Sr4Bi3Mn7AlO24 (R3, rhombohedral); DFT-HSE06; calculated band gap: 2.1 eV